{"compound": "K₂SrAu₄", "space_group": "R3̄m", "method": "r2SCAN+rVV10", "volumetric mass density [g/cc]": 6.75, "ΔE vs. competing phases [meV per atom]": 37, "atomization energy per atom [eV/atom]": 3.16, "N(EF) [per eV per atom]": 0.32}
{"compound": "Li2MnSiS4", "space_group": "I-4", "method": "r²SCAN", "volumetric mass density [g/cc]": 2.33, "ΔE vs. competing phases [meV per atom]": 6, "atomization energy per atom [eV/atom]": 4.06}
{"compound": "NaSrBi₂", "space_group": "P4/nmm", "method": "r2SCAN+rVV10", "volumetric mass density [g/cc]": 6.50, "ΔE vs. competing phases [meV per atom]": 126, "atomization energy per atom [eV/atom]": 2.63, "N(EF) [per eV per atom]": 0.46}
{"compound": "Y₃Ir₇B₂", "space_group": "R3̄m", "method": "r²SCAN", "volumetric mass density [g/cc]": 14.41, "ΔE vs. competing phases [meV per atom]": 32, "atomization energy per atom [eV/atom]": 7.02, "N(EF) [per eV per atom]": 0.85}
{"compound": "AlVW₂O₈", "space_group": "P2/c", "method": "r2SCAN+U", "volumetric mass density [g/cc]": 7.74}
{"compound": "C40 TaGe₂", "method": "r²SCAN", "volumetric mass density [g/cc]": 11.26, "atomization energy per atom [eV/atom]": 5.41, "N(EF) [per eV per atom]": 0.389, "lab value": "density = 11.392 g/cm³ (CrSi2 type, X-ray density)"}
{"compound": "1T-HfTe₂", "method": "r2SCAN+D4", "volumetric mass density [g/cc]": 7.63, "N(EF) [per eV per atom]": 0.097}
{"compound": "Mo₂SbS₂", "space_group": "P2₁/m", "method": "PBEsol", "volumetric mass density [g/cc]": 6.79, "ΔE vs. competing phases [meV per atom]": -16, "N(EF) [per eV per atom]": 0.34}
{"compound": "CsCl-type LiAg", "space_group": "Pm-3m", "method": "r²SCAN", "volumetric mass density [g/cc]": 6.12, "ΔE vs. competing phases [meV per atom]": 8, "atomization energy per atom [eV/atom]": 2.38, "N(EF) [per eV per atom]": 0.28, "lab value": "density = 5.99 g/cm³ (CsCl type)"}
{"compound": "fcc Ca", "space_group": "Fm3̄m", "method": "r2SCAN+rVV10", "volumetric mass density [g/cc]": 1.56, "atomization energy per atom [eV/atom]": 2.21, "N(EF) [per eV per atom]": 1.244, "lab value": "density = 1550 kg/m³ (α fcc, 298 K), cohesive energy = 42.1 kcal/mol, or 1.83 eV per atom (0 K)"}
{"compound": "MnGa", "space_group": "R3̄m", "method": "r²SCAN", "volumetric mass density [g/cc]": 7.10, "ΔE vs. competing phases [meV per atom]": 67, "atomization energy per atom [eV/atom]": 3.20, "N(EF) [per eV per atom]": 0.54}
{"compound": "ZrGa₂₆As₂₇", "space_group": "F4̄3m", "method": "r²SCAN", "volumetric mass density [g/cc]": 5.24, "ΔE vs. competing phases [meV per atom]": 49, "atomization energy per atom [eV/atom]": 3.34, "N(EF) [per eV per atom]": 0.04}
{"compound": "Cs2HgO2", "space_group": "I4/mmm", "method": "r²SCAN", "volumetric mass density [g/cc]": 5.83, "ΔE vs. competing phases [meV per atom]": -238, "atomization energy per atom [eV/atom]": 2.66}
{"compound": "In₃Te₂Se₂", "space_group": "R3̄m", "method": "r2SCAN+rVV10", "volumetric mass density [g/cc]": 6.38, "ΔE vs. competing phases [meV per atom]": 47, "atomization energy per atom [eV/atom]": 3.12, "N(EF) [per eV per atom]": 0.16}
{"compound": "Fe₄In", "space_group": "I4/m", "method": "r²SCAN", "volumetric mass density [g/cc]": 8.27, "ΔE vs. competing phases [meV per atom]": 155, "atomization energy per atom [eV/atom]": 4.06, "N(EF) [per eV per atom]": 0.61}
{"compound": "rock-salt ZrN", "method": "r²SCAN", "volumetric mass density [g/cc]": 7.25, "atomization energy per atom [eV/atom]": 7.17, "N(EF) [per eV per atom]": 0.324, "lab value": "density = 7.32 g/cm³ (theoretical density), cohesive energy = 7.51 eV per atom (cubic, atomization energy from thermochemical data at 298 K)"}
{"compound": "Hg₂InBi₅", "space_group": "Cm", "method": "r2SCAN+rVV10", "volumetric mass density [g/cc]": 10.77, "ΔE vs. competing phases [meV per atom]": 106, "atomization energy per atom [eV/atom]": 2.01, "N(EF) [per eV per atom]": 0.37}
{"compound": "Y₈CrNi₈Bi₇", "space_group": "F4̄3m", "method": "r²SCAN", "volumetric mass density [g/cc]": 8.37, "ΔE vs. competing phases [meV per atom]": 128, "atomization energy per atom [eV/atom]": 4.34, "N(EF) [per eV per atom]": 0.18}
{"compound": "Na₂CdGe₂Se₆", "space_group": "Cc", "method": "r²SCAN", "volumetric mass density [g/cc]": 4.20, "ΔE vs. competing phases [meV per atom]": 3, "atomization energy per atom [eV/atom]": 3.10}
{"compound": "MoO₂Br₂", "space_group": "Cc", "method": "r2SCAN+D4", "volumetric mass density [g/cc]": 4.21, "ΔE vs. competing phases [meV per atom]": -38}
{"compound": "NdFe2SiC", "space_group": "Cmcm", "method": "r²SCAN", "volumetric mass density [g/cc]": 6.80, "N(EF) [per eV per atom]": 0.405}
{"compound": "Hg2SbI", "space_group": "P-4m2", "system": "no spin", "method": "r2SCAN+rVV10", "volumetric mass density [g/cc]": 7.24, "atomization energy per atom [eV/atom]": 1.51}
{"compound": "Sc5Se3", "space_group": "Pnma", "method": "r²SCAN", "volumetric mass density [g/cc]": 4.89, "ΔE vs. competing phases [meV per atom]": 134, "atomization energy per atom [eV/atom]": 4.71, "N(EF) [per eV per atom]": 0.65}
{"compound": "TaPt3", "space_group": "Pmmn", "method": "r²SCAN", "volumetric mass density [g/cc]": 20.40, "ΔE vs. competing phases [meV per atom]": -73, "atomization energy per atom [eV/atom]": 7.01, "N(EF) [per eV per atom]": 0.50}